| crystal | symmetry | system | functional | remark | mean change in bond length on relaxing from the ideal cut [%] | largest distance between nuclei across the wire [Å] |
|---|---|---|---|---|---|---|
| gold | Fm-3m | free-standing 0.77 nm diameter [111] nanowire, 19 atoms in one repeat length | r²SCAN | partly reconstructed from the ideal cut | 0.4 | 6.2 |
| copper dialuminide | I4/mcm | free-standing 0.8 nm diameter [100] nanowire, 21 atoms per unit cell, composition Al14Cu7 | r²SCAN | - | -2.1 | 7.1 |
| osmium | P63/mmc | free-standing 0.95 nm diameter [10-10] nanowire, 24 atoms in one repeat length | r²SCAN | magnetic here, unlike the bulk, perhaps spuriously | -2.1 | 8.1 |
| trimolybdenum silicide | Pm-3n | free-standing 0.55 nm diameter [100] nanowire, 8 atoms per unit cell, composition Mo6Si2 | r²SCAN | magnetic here, unlike the bulk, perhaps spuriously | -4.5 | 4.0 |
| PtSi | Pnma | free-standing 0.62 nm diameter [001] nanowire, 12 atoms per repeat, as Pt6Si6 | r²SCAN | partly reconstructed from the ideal cut | -0.8 | 5.6 |
| molybdenum phosphide | P-6m2 | free-standing 0.95 nm diameter [2-1-10] nanowire, 16 atoms per unit cell, composition Mo8P8 | r²SCAN | magnetic here, unlike the bulk, perhaps spuriously | -1.2 | 8.9 |
| titanium disilicide | Fddd | free-standing 0.58 nm diameter [100] nanowire, crystal axes a, b, c in increasing length, each repeating unit containing 9 atoms as Ti3Si6 | r²SCAN | partly reconstructed from the ideal cut; magnetic here, unlike the bulk, perhaps spuriously | -0.9 | 5.5 |
| platinum | Fm-3m | free-standing 0.44 nm diameter [100] nanowire, 4 atoms in one repeat length | GGA-PBEsol | - | -5.4 | 2.5 |
| tungsten disilicide | I4/mmm | free-standing 1.26 nm diameter [110] nanowire, 42 atoms per unit cell, composition W14Si28 | r²SCAN | magnetic here, unlike the bulk, perhaps spuriously | -0.7 | 12.3 |
| copper | Fm-3m | free-standing 1.27 nm diameter [111] nanowire, 69 atoms in one repeat length | r²SCAN | - | -1.0 | 11.6 |
| intermetallic IrAl | Pm-3m | free-standing 1.21 nm diameter [110] nanowire, 36 atoms per unit cell, composition Al18Ir18 | r²SCAN | magnetic here, unlike the bulk, perhaps spuriously | -1.2 | 10.9 |
| silver | Fm-3m | free-standing 0.77 nm diameter [111] nanowire, 19 atoms in one repeat length | r²SCAN | - | -1.7 | 6.3 |
| Al | Fm-3m | free-standing 0.76 nm diameter [110] nanowire, 8 atoms per repeat | r²SCAN | - | -0.2 | 6.2 |
| NbP | I41md | free-standing 0.61 nm diameter [100] nanowire, 6 atoms per repeat, as Nb3P3 | r²SCAN | - | -0.5 | 3.7 |
| PtAl | P213 | free-standing 0.95 nm diameter [100] nanowire, 24 atoms per repeat, as Al12Pt12 | r²SCAN | - | -1.3 | 8.6 |
| tantalum | Im-3m | free-standing 0.75 nm diameter [111] nanowire, 7 atoms in one repeat length | r²SCAN | magnetic here, unlike the bulk, perhaps spuriously | -3.9 | 5.1 |